Computed values

| Formula | Symmetry | Theory | Calculated electronic band gap [eV] |
|---|---|---|---|
| LiAlP2S6 | C2/c | HSE06+D3 | 3.77 |